When aqueous-phase acid hydrolysis by H₃O⁺ of the Si–O linkage in titanium silicate modeled as the cluster SiF₃-OTi(OH)₃ (3 further explicit waters, etchant at 1 mol/L, associative path) is calculated with ωB97M-V/SMD//B3LYP-D4 (remark: this method missed its lab check; the metal has fewer neighbors than in many solids, so may react far more easily than its film; the metal may hold too few waters; forms with a further bridge, which can be much lower, were left out), the Gibbs energy barrier at 25 °C (largest rise from the reactants or any minimum reached first) is 36.8 kJ/mol and the log10 of the Eyring rate per bond in s⁻¹ (25 °C, 1 mol/L of etchant) is 6.3. We ran HSE06 on r2SCAN geometries on an O atom (bonded to 3 In; 2.44 Å from the defect) at interstitial H (charge -1; as a hydroxyl; nearest metals In at 2.6 Å, In at 2.6 Å, In at 2.8 Å, In at 2.9 Å and In at 3.3 Å) in In-Ga-O in the amorphous phase (In:Ga at. ratio 2:1) (remark: such values missed their lab check; a learned potential made the glass; metals trap two of the electrons, and in HSE06 such forms are almost never as stable as charge +1) and found that its quadrupole coupling C_Q of ¹⁷O is 4.27 MHz. We ran HSE on Hg_Ti in antiferrodistortive strontium titanium oxide (net spin 1 μB at charge +1 and 0 μB at charge 0, in a metastable form at charge +1) (remark: one charge is never the lowest (negative U); depends on the cell's size; may include a distortion of the host itself; such values missed their lab check) and found that its emission width at 0 K (electron capture at charge +1) is 0.47 eV. When the C_O–Cuᵢ pair in α-quartz silicon dioxide (P3₂21, No. 154) (in its lowest form at each charge) is calculated with HSE (remark: the supercell may bias an open shell's anisotropy; not checked against measurements), the slope of the formation energy with tensile biaxial strain in the (001) plane (charge 0) is -106 meV/%, the slope of the formation energy with tensile strain under uniaxial stress along [100] (charge 0, minimum over orientations) is -68 meV/% and the slope of the formation energy with tensile strain under uniaxial stress along [100] (charge 0, maximum over orientations) is -42 meV/%. We ran HISS on S_O in rutile stannic oxide (net spin 0 μB at charge +2 and 1 μB at charge +1, in a metastable form at charge +2) (remark: one charge is never the lowest (negative U); a lower electronic state was found; one vibration describes it poorly; such barriers missed their lab check, and real ones can be far lower) and found that its classical capture barrier from the configuration-coordinate curves (hole capture at charge +1) is 0.52 eV. When the recoil ejection of TiO from the surface of TiN(100) after 8.4 per nm² N-to-2 O replacements on the bare surface (kick along the outward normal to the group TiO as a whole with ligands that it shared with its neighbours, which has 3 Ti-O and 1 O-Ti bonds to the surface and whose Ti lies 0.61 Å below the highest atom, 0.71 nm² cell at 0 K) is calculated with r2SCAN+rVV10 on r2SCAN geometries (remark: not checked against measurements), the frozen-atom removal energy (to take neutral TiO far away with every atom frozen) is 13.60 eV. When the reaction Si(OH)₃-OAl(OH)₂(H₂O) + H2O (aqueous Si–O cleavage, Al silicate cluster model) (3 further explicit waters, in pure water, associative path) is calculated with ωB97M-V/C-PCM//B3LYP-D4 (remark: this method missed its lab check; includes the metal's uptake of water; the metal may hold too few waters; forms with a further bridge, which can be much lower, were left out), the Gibbs energy of the second transition state relative to the separated reactants (H transfer, 25 °C) is 56.2 kJ/mol. We ran r2SCAN+rVV10 on the reaction CoCp2 → Co(C5H5)* + C5H5* (dissociative adsorption) on clean tungsten (110) surface (1.13 nm² cell) and found that its zero-point correction to the reaction energy (from the separated reactants to the product) is -0.08 eV. We ran HSE on Si on the C site next to vanadium substituting for Si in 4H-carborundum (P6₃mc, No. 186) (4H polytype, charge +2, spin 1/2, on the hexagonal site of C and the hexagonal site of Si, about Cs symmetry, nucleus: Si with 4 C at 1.82 to 1.95 Å and 1 V at 2.42 Å, 2.42 Å from the atom with the most spin, mean of 2 alike) and found that its net spin on the atom (in its Voronoi cell) is 0.009 electrons, its net p spin on the atom (in its PAW sphere) is 0.002 electrons and its net d spin on the atom (in its PAW sphere) is 0.002 electrons. We ran r²SCAN on Auᵢ in Aurivillius-phase SBT (Cmc2₁, No. 36) and found that its Bader charge of the Au atom (defect charge +5) is 1.07 e, its Bader charge of the Au atom (defect charge +3) is 1.14 e, its Bader charge of the Au atom (defect charge +1) is 0.33 e and its Bader charge of the Au atom (defect charge -1) is -0.47 e. We ran r2SCAN+rVV10 on the reaction Zn (adatom) + Ga (top layer) → Zn (top layer) + Ga (adatom) (incorporation of an adatom) on clean (110) surface of GaSb (1.58 nm² cell) (remark: not checked against measurements; includes a rearrangement of the surface) and found that its incorporation energy (negative if favourable) is -0.20 eV. We ran r2SCAN + T-matrix and Boltzmann transport on Au_Ga in IGZO (ZnInGaO₄) (R3m, No. 160) (ordered model, neutral, 1e20 defects/cm³) (remark: this method missed its lab check; the real, disordered material conducts heat much less well) and found that its mean phonon-defect scattering rate from the force-constant change alone (2 THz) is 11 ns⁻¹. We ran RPBE//rev-vdW-DF2 on Cu(iPr-amd) adsorbed on Al-terminated θ-CuAl2(001) precovered with 5.5 C2H5 per nm² (1.83 nm² cell, iPr-amd: N,N'-diisopropylacetamidinate) (remark: the same calculation in rev-vdW-DF2 missed its lab check on clean surfaces; the surface itself rearranges; the layer rearranges into a higher form than its reference, and a lower one may exist; an adsorbed state may be short-lived) and found that its adsorption energy (negative if bound) is 0.93 eV and its change in adsorption energy from the clean surface (positive if weaker) is 3.80 eV. We ran r²SCAN on Ti on Mg's site in MgO (Fm-3m) (net spin 0 μB at charge +2 and 1 μB at charge +1) and found that its mass-weighted displacement ΔQ between the charge states (+2/+1) is 1.10 amu^½ Å and its largest displacement of an atom between the charge states (+2/+1) is 0.11 Å. We ran r²SCAN on the tetragonal polymorph of Hf₀.₅Zr₀.₅O₂ (P42/nmc) with 6.25% of its cation sites taken by Y and 3.12% by W (stress-free, one quasi-random Zr15Hf14Y2WO64 cell) (remark: not checked against measurements) and found that its mean optical permittivity is 4.89. We ran r2SCAN+rVV10 on SiMe4 adsorbed on bare bixbyite In2O3(111) (coverage 0.56 per nm², intact) and found that its net Bader charge on the adsorbate is 0.01 e and its vacuum level shift on adsorption is -0.32 eV. When an O atom (bonded to 2 In and 2 Zn; 3.68 Å from the defect) at an O vacancy holding one H (charge +1; as H on metal; the missing O was bonded to 1 In, 1 Ga and 1 Zn; nearest metals Ga at 1.8 Å, Zn at 2.3 Å, In at 2.6 Å, Ga at 3.2 Å and Zn at 3.3 Å) in amorphous In-Ga-Zn oxide (In:Ga:Zn = 1:2:1) is calculated with r²SCAN (remark: such values missed their lab check; a learned potential made the glass), the quadrupole coupling C_Q of ¹⁷O is 1.01 MHz and the field-gradient asymmetry η is 0.89. When a vacancy of O at the 180° domain wall on (010) in polar orthorhombic (Pca21) Hf0.5Zr0.5O2 (with the tetragonal pattern kept and the polar layers in register, cations ordered in planes that alternate along c, at -2% biaxial strain across the polar axis, charge 0, defect at (0.25, 0.75, 0.25) of the non-polar parent's cell, 3-fold O site, one defect per 53 Å² of wall, wall moving with oxygen staying in its cation tetrahedron) is calculated with LDA on r2SCAN+rVV10 geometries (remark: not checked against measurements; may be far too low, as this method favours a form midway through the step), the barrier for the wall to step through the defect (easier direction) is 0.199 eV, the barrier for the wall to step through the defect (harder direction) is 0.211 eV and the barrier for the same area of wall without the defect is 0.204 eV. When a Ga atom (neighbours O at 1.84, 1.89, 1.89, 1.93 and 2.23 Å; nearest metal Ga at 2.86 Å; 3.77 Å from the defect) at an O vacancy (charge +2; the missing O was bonded to 3 Ga; nearest metals Ga at 2.1 Å, Ga at 2.6 Å, Ga at 2.7 Å, Ga at 2.9 Å and Ga at 3.8 Å) in amorphous Ga-Zn oxide (Ga:Zn = 5:1) is calculated with LAK on r2SCAN geometries (remark: such values missed their lab check; a learned potential made the glass; includes a lasting rearrangement of the glass), the quadrupole coupling C_Q of ⁷¹Ga is -14.9 MHz and the field-gradient asymmetry η is 0.70. We ran r²SCAN on an H atom (neighbours Ga at 1.63 Å (which has 4 O), Zn at 1.91 Å (4 O); nearest O at 2.35 and 2.44 Å) at an O vacancy with one H 3.2 Å away (charge 0; as H on metal; the missing O was bonded to 2 Ga and 1 Zn; the metals nearest to the vacant site are Ga at 1.8 Å, In at 1.9 Å, Zn at 1.9 Å, Ga at 3.2 Å and Ga at 3.3 Å) in amorphous multicomponent oxide with In, Ga and Zn cations in a mole ratio of 2:1:1 (remark: a learned potential made the glass; this form is never the stable one in HSE06) and found that its net s spin on the atom (in its PAW sphere) is 0.002 electrons. We ran r2SCAN ΔSCF on r2SCAN+rVV10 geometries on an N atom (in C2H6N; bonded to 2 C, and to 2 Mo of the surface; one of 2 alike) of the adsorbed product of the step Ti(NMe2)3* → Ti(NMe2)2* + NMe2* (earlier: Ti(NMe2)4 dissociates at its bond to NMe2) on bare Mo(110) slab (coverage 0.89 per nm²) (remark: its lab check passed, but had no case like this; the product may have lower forms) and found that its core-level N 1s binding energy (from the Fermi level, calibrated to one measured line) is 398.43 eV. When gaseous CoH(cod) (name: (1,5-cyclooctadiene)hydridocobalt) is calculated with B2GP-PLYP-D3(BJ)//ωB97X-D3(BJ) (remark: not checked against measurements; spin-contaminated), the anion vertical detachment energy is 0.40 eV. When the reaction Br* + H* → HBr(g) (recombinative desorption) at two neighbouring top atoms (Si-Br and Si-H) on (111)-oriented Si with an otherwise H-saturated surface (1.15 nm² cell) is calculated with rev-vdW-DF2//r2SCAN+rVV10 (remark: r2SCAN+rVV10 missed its lab check on barriers; the products lie above the transition state; the saddle covers only part of the step), the activation barrier is 2.82 eV and the overall barrier (largest rise from any state to a later one, desorption included) is 3.28 eV. When the reaction AlH3(N(CH3)3)* → AlH2(N(CH3)3)* + H* on Rh(111) precovered with 2.5 Me-amd per nm² (1.57 nm² cell, Me-amd: N,N'-dimethylacetamidinate) is calculated with rev-vdW-DF2 (remark: this method missed its lab check on clean surfaces' barriers), the energy of the transition state relative to the gas-phase reactant is -3.09 eV.